Simulation summary

We ran r2SCAN on HSE06 geometries on the silicon-magnesium pair (Si_Zr–Mg_Zr) in monoclinic ZrO2 (space group P2_1/c) (charge -1, spin 1/2, about C1 symmetry, nucleus: Zr with 7 O at 2.04 to 2.30 Å, 2.15 Å from the atom with the most spin) (remark: this charge is never the stable one; the isotropic part is numerically unsure by about 3 MHz; the isotropic part lacks core polarization; in a test radical the isotropic part was over 25% off the all-electron value) and found that its isotropic ⁹¹Zr HFCC is 8.85 MHz.